Calculations on the band of the Si-O stretch of OH bonded to La and Si (2 modes per cell) at the reacting site before the step La-O-H* + Hf(NMe2)4 → La-O-Hf(NMe2)3* + HNMe2 (earlier: LaCp3 binds at O-H and loses Cp as CpH, then H2O replaces the grafted group's Cp with OH, releasing CpH (twice)) on α-cristobalite SiO2(101) with 4.9 single silanols per nm² (1.6 nm² cell) with rev-vdW-DF2 (remark: not checked against measurements; other bonds also changed, which the equation doesn't show) yield an integrated IR absorption intensity per cell, polarised along the surface normal of 83 km/mol.
With r²SCAN+rVV10, we obtain for the band of the Ga-O stretch of OH bonded to Ga (the higher in wavenumber of 2 such; one mode per cell) at the reacting site before the step O-H* + TiCl4 → O-TiCl3* + HCl on a-InGaZnO₄ terminated by OH at an areal density of 6.9 nm⁻² (lateral cell size 1.2 nm²) (remark: not checked against measurements; one small patch, and a learned potential made the glass) an integrated IR absorption intensity per cell, polarised along the surface normal of 23 km/mol.